compound & space group & functional & result \\
\hline
Sc$_{4}$RuGa$_{3}$ & P4/mmm, tetragonal & r2SCAN & number of 3d electrons per scandium atom in filled states 1.9; barycentre of the filled part of the Sc 3d band referenced to the Fermi energy -1.94 eV; number of 4d electrons per ruthenium atom in filled states 7.4; barycentre of the filled part of the Ru 4d band referenced to the Fermi energy -2.19 eV; number of 4s electrons per gallium atom in filled states 1.2; barycentre of the filled part of the Ga 4s band referenced to the Fermi energy -6.65 eV \\
Y$_{2}$TiPt$_{3}$Ga$_{4}$ & P$\bar{4}$m2, tetragonal & r2SCAN & number of 4d electrons per yttrium atom in filled states 1.9; barycentre of the filled part of the Y 4d band referenced to the Fermi energy -2.53 eV; number of 3d electrons per titanium atom in filled states 2.8; barycentre of the filled part of the Ti 3d band referenced to the Fermi energy -1.52 eV; number of 5d electrons per platinum atom in filled states 8.9; barycentre of the filled part of the Pt 5d band referenced to the Fermi energy -3.79 eV \\
C$_{15}$H$_{10}$BrFO$_{2}$S & P$\bar{1}$, triclinic & r²SCAN+rVV10 & number of 3p electrons per sulfur atom in filled states 2.8; centre of gravity of the occupied S 3p states with respect to the top of the valence band -5.05 eV; number of 4p electrons per bromine atom in filled states 5.0; centre of gravity of the occupied Br 4p states with respect to the top of the valence band -2.45 eV; number of 2p electrons per fluorine atom in filled states 5.2; centre of gravity of the occupied F 2p states with respect to the top of the valence band -6.40 eV \\
La2MgGeO6 & R-3 & r2SCAN & number of 4p electrons per germanium atom in filled states 0.9; centre of gravity of the occupied Ge 4p states with respect to the top of the valence band -4.16 eV; number of 2p electrons per oxygen atom in filled states 5.0; centre of gravity of the occupied O 2p states with respect to the top of the valence band -1.87 eV \\
Sr$_{6}$Zn$_{5}$Al & Cmmm, orthorhombic & r2SCAN & number of 3d electrons per zinc atom in filled states 10; barycentre of the filled part of the Zn 3d band referenced to the Fermi energy -7.20 eV; number of 3p electrons per aluminum atom in filled states 3.3; barycentre of the filled part of the Al 3p band referenced to the Fermi energy -0.96 eV \\
FrFeF$_{3}$ & C2/m, monoclinic & r²SCAN+U & number of 3d electrons per iron atom in filled states 6.1; centre of gravity of the occupied Fe 3d states with respect to the top of the valence band -3.55 eV; number of 2p electrons per fluorine atom in filled states 5.8; centre of gravity of the occupied F 2p states with respect to the top of the valence band -4.80 eV \\
CuZn$_{4}$Ga & I4/mcm, tetragonal & r2SCAN & number of 4p electrons per gallium atom in filled states 3.4; barycentre of the filled part of the Ga 4p band referenced to the Fermi energy -3.70 eV \\
Sc$_{2}$Mg$_{2}$Ag$_{2}$CdTl & P$\bar{4}$m2, tetragonal & r2SCAN & number of 3d electrons per scandium atom in filled states 2.1; barycentre of the filled part of the Sc 3d band referenced to the Fermi energy -1.58 eV; number of 4d electrons per silver atom in filled states 9.8; barycentre of the filled part of the Ag 4d band referenced to the Fermi energy -5.19 eV; number of 4d electrons per cadmium atom in filled states 9.9; barycentre of the filled part of the Cd 4d band referenced to the Fermi energy -9.16 eV \\